| crystal | symmetry | system | method | defect formation energy [eV] |
|---|---|---|---|---|
| NbPBr | P6̄m2 | neutral vacancy on the niobium sublattice (VNb) (next to 6 P), biaxially strained by -0.75% in the (0001) plane, supercell of 24 atoms, pure-element chemical potentials | PBE+D3(BJ) | 2.18 |